Calculated properties

DFT (r2SCAN) gives Ta2ZrBeN4 (space group P2/m) a bulk modulus B0 of 253 GPa.
DFT (r2SCAN) gives Zn41Hf4Sc18 (space group P1) a bulk modulus B0 of 89 GPa.
DFT (r2SCAN) predicts that TaMgTl3K8O3F12 (space group I4mm) has a bulk modulus B0 of 47 GPa.
DFT (r2SCAN) predicts that Mg6GeSe8 (space group Fm-3m) has a bulk modulus B0 of 57 GPa.